| Formula | Symmetry | Theory | Remark | Result |
|---|---|---|---|---|
| MoWO5 | #38 | PBE+rVV10L | doubtful: it includes the strain energy of another functional's geometry | formation energy -2.05 eV/atom |
| vanadium mononitride | #225 | DFT-r2SCAN | without LO-TO splitting | highest zone-center phonon frequency 383 cm-1 |